Within HSE06, a Ge atom (bonded to 1 Cl at 2.22 Å and 3 Ge at 2.43 to 2.55 Å; bonded to the added Cl; 0.8 Å into the Ge from the interface) at a Ge dangling bond (backed by three Ge) with added Cl (charge 0; 0.2 Å into the amorphous HfO2 from the interface) in a stack of HfO₂ on (001)-oriented Ge (remark: one small model of the interface; includes a wider rearrangement of the stack) is found to have an intrinsic-atomic-orbital (IAO) charge of Ge (ground state) of 0.23 e. A Ge atom (bonded to 1 Si at 2.41 Å and 2 Ge at 2.46 to 2.53 Å; 2.0 Å from the defect's centre; 4.8 Å into the Si0.5Ge0.5 from the interface) at a Ge vacancy (charge -1; spin moment 1 μB; 3.5 Å into the Si0.5Ge0.5 from the interface) in a stack of pseudomorphic Si₀.₅Ge₀.₅/Si(001) was studied in HSE06 (remark: one small model of the interface), where its intrinsic-atomic-orbital (IAO) charge of Ge (ground state) equals -0.14 e.